Computed values

La3Pt3P2 (space group Cmcm), (110) surface, 7.8 Å film by LDA → electron work function 4.0 eV
Au4In2Sb (space group R-3m), (11-20) surface, 5.4 Å film by HSE06 → electron work function 4.5 eV